DFT results

Crystal & Symmetry & Case & Theory & N↑ − N↓ in the atom's Voronoi cell [electrons] \\
\hline
monoclinic HfO2 & P21/c & Ir on Hf's site, charge 0, spin 1/2, about C1 symmetry, nucleus: Hf with 7 O at 2.04 to 2.22 Å, 3.18 Å from the atom with the most spin & PBEsol on HSE06 geometries & 0.003 \\